Crystal & Space group & Theory & Remark & Energy of mixing from AuIn2 and NiIn2 in the Fm-3m structure [meV/atom] \\
\hline
NiAu3In8 & Pm-3m & rSCAN & doubtful: it includes the strain energy of another functional's geometry & 0.451 \\
In$_4$AuNi & P4/mmm & PET-OMAD-S (machine-learned potential) & doubtful: the cell and its end members may not have kept one structure & -1.604 \\
In$_8$AuNi$_3$ & Pm-3m & GGA-PBEsol & doubtful & 7.719 \\